Computed values

B4P2AsSb [R3m] / DFT (LDA) / computed lowest direct band-gap energy E_dir: 1.654 eV
ZnCdMnNbO6 [#1] / DFT-PBEsol / K_0: 139 GPa
indium gallium phosphide In4GaP5 [#119] / SevenNet-0 (machine-learned potential) / formation energy per atom: -0.24 eV/atom
scandium bismuth telluride Sc5BiTe4 [#71], (010)-oriented surface, 8.8 Å thin film / DFT (LDA) / near-Fermi-level density of states (DOS, window half-width ≈ 0.2 eV): 0.686 states/eV per atom
BaRh2GaAs [I4mm], Pb substituting for As, 1 in 5 / DFT-PBEsol / near-Fermi-level density of states (DOS, window half-width ≈ 0.4 eV): 0.363 states/eV per atom
AgIn2Sn2 intermetallic [#107], neutral indium vacancy (next to 4 Ag, 4 In and 4 Sn), supercell size: 25 atoms / DFT-r2SCAN / near-Fermi-level density of states (DOS, window half-width ≈ 0.4 eV): 0.411 states/eV per atom
HfTeSCl2 [#8] / DFT-r2SCAN / median energy of optical excitations: 4.631 eV
LiLa2AuO2Se2 [P-4m2], neutral Se-on-Au antisite, 32-atom cell, from the pure elements / DFT-r2SCAN / formation enthalpy: 1.40 eV
calcium palladium phosphide CaPdP [#38] / PBEsol+DMFT / computed bandgap: 0.00 eV
Fe2PtAl3 intermetallic [#123], (110)-oriented surface, 8.2 Å thin film / DFT-PBEsol / magnetization M: 0.37 μB/atom
GaAl5N6 [Amm2], neutral N vacancy (site 2 of 6), 48-atom cell, from the pure elements / DFT-r2SCAN / formation enthalpy: 5.86 eV
Ru2Ni3Cu2 intermetallic [#166] / PBEsol+DMFT / largest lasting magnetic moment of any d shell in the paramagnetic regime: 0.345 μ_B / maximum instantaneous local moment of a d shell: 1.577 μ_B / quasi-particle mass in units of the bare band mass: 1.954
Sc2PAsO8 [#65] / DFT-HSE06 / volume per atom: 10.0 Å³/atom
TiClI2 [Cmcm], neutral Ti vacancy, 32-atom cell, from the pure elements / HSE06+D3(BJ) (remark: doubtful: it includes the strain energy of another functional's geometry) / formation enthalpy: 3.92 eV
NbWS3Se [#6], neutral selenium vacancy, supercell size: 36 atoms / rVV10 / near-Fermi-level density of states (DOS, window half-width ≈ 0.4 eV): 0.400 states/eV per atom
Hf5Ga intermetallic [#65] / DFT-HSE06 / computed bandgap: 0.00 eV